Task: estimate the r2SCAN on r2SCAN+rVV10 geometries result for the reaction Si-C + HF → Si-F + H-C of one molecule with one Si-C bond in a-SiCN:H (39 at.% H, Si36N22C28H54) (minimum encountered when sampling such bonds) (remark: barely checked against measurements; the glass is a bond-switching model; probably about 0.2 eV too low, to judge by coupled cluster on molecules).
Answer: transition-state energy relative to the gas-phase molecule and pristine glass 0.31 eV

Q: What does scalar-relativistic Hartree-Fock give for a single gas-phase pair of neutral Be and P atoms (ΔE = E_pair − ΣE_atom, lowest electronic state identified) (remark: not checked against measurements)?
A: The pair potential V(r) at r = 0.3 Å is 703.3 eV, the pair potential V(r) at r = 0.35 Å is 501.8 eV, the pair potential V(r) at r = 0.4 Å is 363.0 eV, the pair potential V(r) at r = 0.45 Å is 266.4 eV, the pair potential V(r) at r = 0.5 Å is 198.6 eV and the pair potential V(r) at r = 0.6 Å is 116.4 eV.

Q: What does r2SCAN+rVV10 give for the band of the antisymmetric C-H stretch of CH3 bonded to N (the lower in wavenumber of 2 such; one mode per cell) at the reacting site after the step N-H* + Hf(NEtMe)4 → N-Hf(NEtMe)3* + HNEtMe on (NH2 + H)/AlN(10-10) at full coverage (one NH2 atop each surface Al, one H atop each surface N) (0.9 nm² supercell) (remark: not checked against measurements; noisy force constants; the product may have lower forms)?
A: The infrared band strength per cell for out-of-plane polarisation is 15 km/mol.

Q: What does optB88-vdW//rev-vdW-DF2 give for a layer of adsorbed CH3O on Ni/Si-terminated NiSi(010) (lattice parameters b < a < c) (1.16 nm² surface supercell) (remark: not checked against measurements; the surface itself rearranges; may be far too high, as forms that rebuild the surface were set aside)?
A: The ΔEf per adsorbate at θ = 10.4 nm⁻² (ref. CH4(g), H2O(g), H2(g)) is 0.28 eV.

Q: What does HSE06 on r2SCAN geometries give for a Zn atom (bonded to 4 O at 1.95 to 2.06 Å) in amorphous InGaZnO4 cooled from the melt at 3 K/ps (melt-quench model no. 7, without defects) (remark: such values missed their lab check; a learned potential made the glass)?
A: The ⁶⁷Zn NQCC (C_Q) is 28.8 MHz.

Task: estimate the r2SCAN result for an In atom (bonded to 4 O at 2.05 to 2.10 Å) in In-Ga-Zn oxide (amorphous, 5:1:6 metal atomic ratio) (melt-quench model no. 2, without defects) (remark: such values missed their lab check, which had only other elements; a learned potential made the glass).
Answer: ¹¹⁵In quadrupolar coupling constant C_Q 157 MHz and asymmetry parameter η of the electric field gradient tensor 0.81

Task: estimate the scalar-relativistic MP2 result for a single gas-phase pair of neutral Ga and Ta atoms (ΔE = E_pair − ΣE_atom, lowest electronic state identified) (remark: not checked against measurements).
Answer: pair potential V(r) at r = 0.9 Å 268.1 eV

Q: What does ωB97M-V with measured sublimation enthalpies and rev-vdW-DF2's formation energy of the solid give for the reaction Rh(acac)3(g) + Al(CH3CH(CH2)CH3)3(g) → RhAl(s) + 3 CH2CCH2(g) + 6 C2H4(g) + 6 CO(g) + 6 H2(g) (acac: acetylacetonate) (remark: this method missed its lab check)?
A: The reaction enthalpy at 298 K is 14.09 eV.

Task: estimate the HSE06+rVV10 on r2SCAN+rVV10 geometries result for Ca adatom on a free-standing 1H-WS2 monolayer containing a single top-layer S vacancy (adsorption from the upper side, 80 sheet atoms per supercell).
Answer: absolute HOMO level on the vacuum scale, atom side -4.84 eV and LUMO level, with the atom-side vacuum level as zero -3.60 eV

Task: estimate the HSE06 result for a C_{N} center in β-silicon nitride (charge 0, spin 1/2, on the N site with 3 Si at a mean 1.73 Å, about C3h symmetry, nucleus: N with 3 Si at 1.73 to 1.74 Å, 2.88 Å from the atom with the most spin, mean of 6 alike).
Answer: isotropic part of the nitrogen-14 hyperfine tensor 2.24 MHz, b(¹⁴N) in A∥ = a + 2b 0.82 MHz, e²Qq/h (¹⁴N) -2.29 MHz, ηQ 0.11, local spin population from Voronoi analysis 0.012 electrons and l = 0 projected spin population in the atom's PAW sphere 0.001 electrons

Q: What does transition-state theory on r2SCAN+rVV10 give for the reaction Si-H* + SiMe3(NMe2) → Si-SiMe3* + HNMe2 (SiMe3(NMe2) = (dimethylamino)trimethylsilane) on Si(100)-(2×1):H with one H per dimer atom (in-plane cell area 1.18 nm², pressure of the gas 10 Pa) (remark: this method missed its lab check on sticking probabilities)?
A: The log10(r_net / s⁻¹) per site at 150 °C, competing reactions neglected is -13.6, the log10(r_net / s⁻¹) per site at 250 °C, competing reactions neglected is -11.4, the log10(r_net / s⁻¹) per site at 350 °C, competing reactions neglected is -9.8 and the log10(r_net / s⁻¹) per site at 450 °C, competing reactions neglected is -8.7.

Q: What does scalar-relativistic ωB97M-V give for a single gas-phase pair of neutral H and Ga atoms (lowest-lying state found, central collision (b = 0), energy in the centre-of-mass frame) (remark: not checked against measurements)?
A: The distance of closest approach r0 at E = 1 eV is 1.091 Å, the distance of closest approach r0 at E = 3 eV is 1.013 Å, the distance of closest approach r0 at E = 10 eV is 0.855 Å, the distance of closest approach r0 at E = 30 eV is 0.655 Å, the distance of closest approach r0 at E = 100 eV is 0.4356 Å and the distance of closest approach r0 at E = 300 eV is 0.2862 Å.

Task: estimate the PBEsol result for Al0.67Sc0.33N with 16.7% cation-site Lu doping in the layered-hexagonal (h-BN-type) phase, layers held planar (fully relaxed Al24Sc16Lu8N48 supercell, one special quasi-random structure) (remark: the same calculation in HSE06 missed its lab check).
Answer: calculated Eg (counting any defect levels) 0.96 eV

Task: estimate the RPBE//r2SCAN+rVV10 result for initially bare wurtzite ZnO(10-10), after adsorbing 6.0 H per nm² (1.34 nm² cell).
Answer: modification-induced vacuum level shift, measured against the potential deep inside the slab -0.28 eV

Task: estimate the r2SCAN+rVV10//rev-vdW-DF2 result for SiH2Br2 adsorbed on Si-terminated hexagonal MoSi2(10-11) (remark: the same calculation in rev-vdW-DF2 missed its lab check on binding energies).
Answer: adsorption Gibbs free energy ΔG_ads(T, p) at T = 200 °C and p = 10 Pa, harmonic approximation 0.74 eV, adsorption Gibbs free energy ΔG_ads(T, p) at T = 300 °C and p = 10 Pa, harmonic approximation 0.99 eV and adsorption Gibbs free energy ΔG_ads(T, p) at T = 400 °C and p = 10 Pa, harmonic approximation 1.22 eV

Q: What does RPBE ΔSCF on r2SCAN+rVV10 geometries give for an O atom (in C5O5W; bonded to C, and to W of the surface) of the adsorbed product of the step W(CO)6 → W(CO)5* + CO* on bare W(110) (coverage 0.88 per nm²) (remark: its lab check passed, but had no case like this; the product may have lower forms)?
A: The oxygen 1s electron binding energy below the Fermi level after calibration against a single experimental peak is 530.81 eV.

Q: What does r2SCAN+rVV10//rev-vdW-DF2 give for the reaction AlH(N(CH3)2)2* → AlH(N(CH3)2)* + N(CH3)2* on Al/Co-terminated CoAl(110) (remark: the same calculation in rev-vdW-DF2 missed its lab check; the slab's lower magnetic state isn't used)?
A: The Ea from the adsorbed reactant is 0.53 eV and the TS energy vs. gas-phase reactant is -3.08 eV.

Task: estimate the DD-PBE0 on HSE06 geometries result for the N_{O}–N_{O} pair in α-alumina in #167 (charge +1, spin 1/2, about C1 symmetry, nucleus: N with 1 N at 1.42 Å and 3 Al at 1.86 to 2.01 Å, part of the defect, 1.42 Å from the atom with the most spin).
Answer: isotropic part of the nitrogen-14 hyperfine tensor 5.01 MHz, b(¹⁴N) in A∥ = a + 2b 14.1 MHz and local spin population from Voronoi analysis 0.248 electrons

Q: What does optB88-vdW//rev-vdW-DF2 give for the decomposition step of surface-bound cyclic CH2CH2CHCHCH2CHCHCH to cyclic CH2CHCHCHCH2CHCHCH plus adsorbed H on Rh(111) (remark: not checked against measurements)?
A: The reaction energy relative to isolated adsorbed species, without coadsorbate interactions is -0.34 eV.

Q: What does r2SCAN+rVV10//rev-vdW-DF2 give for Zn(C2H5)(acac)/Ir(111) (acac: acetylacetonate) (remark: the same calculation in rev-vdW-DF2 missed its lab check on binding energies)?
A: The adsorption Gibbs free energy ΔG_ads(T, p) at T = 200 °C and p = 10 Pa, harmonic approximation is -1.69 eV, the adsorption Gibbs free energy ΔG_ads(T, p) at T = 300 °C and p = 10 Pa, harmonic approximation is -1.35 eV and the adsorption Gibbs free energy ΔG_ads(T, p) at T = 400 °C and p = 10 Pa, harmonic approximation is -1.01 eV.

Q: What does B2GP-PLYP-D3(BJ)//ωB97X-D3(BJ) give for the gas-phase ion-pair formation e⁻ + GeCl3(OtBu) → GeCl2(OtBu)⁺ + Cl⁻ + e⁻ (remark: not checked against measurements)?
A: The thermodynamic threshold energy at 0 K is 7.97 eV.

Q: What does HSE06 give for Be on C's site in 4H-SiC in P63mc (on the quasi-cubic site of C, net spin 1 μB at charge -1 and 0 μB at charge -2) (remark: the same atoms are lower as another defect)?
A: The generalized coordinate change ΔQ, charge states -1/-2 is 0.94 amu^½ Å and the maximum atomic displacement between charge states -1 and -2 is 0.08 Å.

Task: estimate the CCSD(T) with measured sublimation enthalpies result for the reaction Ru(tmm)(CO)3(g) + 4 (CH3)2NNH2(g) → Ru(s) + 4 CH3NCH2(g) + 4 HCN(g) + 3 CO(g) + 7 H2(g) (tmm: trimethylenemethane).
Answer: reaction enthalpy at 298 K 5.96 eV

Task: estimate the r2SCAN+rVV10 result for the 180° domain wall on (010) in polar orthorhombic (Pca21) ZrO2 (with the tetragonal pattern kept and the polar layers in register, strained across the polar axis by 0% along a and +3% along b).
Answer: average zirconium bond length within a domain 2.175 Å, avg. Zr bond length, DW region 2.253 Å and mean bond length of Zr at the moving wall's transition state 2.193 Å

Task: estimate the r2SCAN result for an O atom (bonded to 2 In, 1 Ga and 1 Zn; 3.86 Å from the defect) at interstitial H (charge -1; as a hydroxyl; nearest metals Ga at 2.4 Å, In at 2.6 Å, In at 2.6 Å, In at 2.6 Å and In at 2.9 Å) in In-Ga-Zn oxide (amorphous, 2:2:1 metal atomic ratio) (remark: not checked against measurements; a learned potential made the glass; it may ionize in a larger cell; metals trap two of the electrons, and in HSE06 such forms are almost never as stable as charge +1; without the cell's charged background, about 0.2 eV higher per unit of positive charge; with the core hole its sign may differ).
Answer: initial-state chemical shift of the O 1s binding energy from its mean in the defect-free film -0.07 eV and O 1s binding energy shift without final-state effects, relative to the same atom in the absence of the defect -0.17 eV

Task: estimate the r2SCAN+rVV10 on rev-vdW-DF2 geometries result for an ordered monolayer of the carboxylic acid C7H5F9O2 (R-COOH → RCOO* + ½ H2, R = 1H,1H,2H,2H-perfluorohexyl) on clean Cu(111) (areal density 3.04 nm⁻², 1-molecule supercell) (remark: this kind of calculation missed its lab check; such changes were mostly too negative).
Answer: work function difference (coated minus uncoated) -0.02 eV

Task: estimate the transition-state theory on HSE06-D3(BJ)//r2SCAN+rVV10 result for the reaction H* + H* → H2(g) (recombinative desorption) at the two atoms of one dimer (Si-H and Si-H) on H-covered Si(001)-2×1, with one Ga atom just under the site (surface cell area 2.36 nm²) (remark: r2SCAN+rVV10 missed its lab check on barriers; its electronic state is in doubt).
Answer: decadic logarithm of the kinetic constant for passing over the barrier, k in s⁻¹, at 400 °C -0.1, decadic logarithm of the kinetic constant for passing over the barrier, k in s⁻¹, at 600 °C 3.0, decadic logarithm of the kinetic constant for passing over the barrier, k in s⁻¹, at 800 °C 4.9 and decadic logarithm of the kinetic constant for passing over the barrier, k in s⁻¹, at 1000 °C 6.2

Task: estimate the r2SCAN-D4//ωB97X-D3(BJ) result for the gas-phase dissociative electron attachment e⁻ + RuMeF2 → RuMeF + F⁻ (remark: not checked against measurements).
Answer: thermodynamic threshold energy at 0 K 1.66 eV

Q: What does HSE06 give for Y on Hf's site in HfO2 in P42/nmc (with the pure elements as reservoirs) (remark: a hybrid suits this metal reservoir poorly; not checked against measurements)?
A: The midgap formation energy is 0.32 eV, the defect charge state q (EF at midgap) is -1 e and the energy of formation for net charge -1 with the electron chemical potential at the VBM is 3.47 eV.

Task: estimate the CCSD(T)//PBE0-D3(BJ) result for the gas-phase reaction AlBr3 + NH3 → AlBr2(NH2) + HBr (remark: not checked against measurements).
Answer: ΔrH(298 K) 50.0 kJ mol⁻¹

Task: estimate the scalar-relativistic LDA result for an isolated pair of neutral O and F atoms (lowest electronic state found, relative to the separate atoms) (remark: not checked against measurements).
Answer: pair potential V(r) at r = 0.07 Å 9405.0 eV, pair potential V(r) at r = 0.1 Å 5597.1 eV, pair potential V(r) at r = 0.125 Å 3920.9 eV, pair potential V(r) at r = 0.15 Å 2874.2 eV, pair potential V(r) at r = 0.2 Å 1709.9 eV and pair potential V(r) at r = 0.25 Å 1121.1 eV

Q: What does r2SCAN+rVV10 give for the clean Al(110) surface after uptake of 26.7 F atoms/nm² (surface unit cell of 0.90 nm²) (remark: a rebuilt layer, which a real surface needn't reach; from a provisional projection)?
A: The average ICOHP per intact Al–Al back bond before the surface is modified, for a lifted surface Al that goes on to bind 6 added F is -2.69 eV and the avg. ICOHP, intact back bonds to Al (modified surface, lifted surface Al bonded to 6 added F) is -0.73 eV.